{"compound": "SmVO4", "space_group": "I41/amd", "system": "(310) surface", "method": "DFT-r2SCAN", "E_surf [J/m²]": 0.78}